Within r²SCAN+D3(BJ), GeSSe [P3m1] is found to have a modulus of rigidity (Hill average) of 24.65 GPa, an E_Hill of 61.20 GPa, an elastic stiffness c11 of 150.6 GPa, an elastic stiffness c12 of 42.83 GPa, an elastic stiffness c13 of 10.68 GPa and an elastic stiffness c33 of 31.72 GPa. Within PBE, Mg3P2 [Pn-3m] (remark: doubtful: it includes the strain energy of another functional's geometry) is found to have a formation energy per atom of -0.45 eV atom⁻¹. In the lab, Mg3P2 (Ia-3) shows a formation enthalpy of -464 kJ/mol, or -0.962 eV/atom (298 K). Within PBE+D3(BJ), a two-dimensional (2D) nanosheet of WSSe (remark: doubtful) is found to have an E_vac − E_VBM of 5.77 eV. Within LDA+SOC, a two-dimensional (2D) nanosheet of GaS is found to have an electron affinity χ of 4.04 eV. A sheet of FeI2 (two layers, parallel, I over a deeper I) was studied in LDA, where its density of states within about 0.2 eV of the Fermi energy equals 1.299 states/eV per atom, its near-EF spin polarization equals -95.30 % and its maximum local spin moment equals 3.377 Bohr magnetons. Within PBE+D3(BJ), a sheet of VSSe (two layers, turned 180°, Se over Se) is found to have a lattice constant a of 3.222 Å, a nearest-neighbor distance averaged over all atoms of 2.386 Å, a height difference Δz between the highest and lowest atoms of 8.973 Å and a center-to-center interlayer distance of 5.909 Å. HfTiCN [P3m1, trigonal] was studied in r²SCAN, where its formation energy per atom equals -1.34 eV atom⁻¹. Within MACE-MPA-0 (machine-learned potential), a sheet of GeSb2Te4 (remark: doubtful: it includes the strain energy of another functional's geometry) is found to have a formation energy per atom of -0.13 eV atom⁻¹.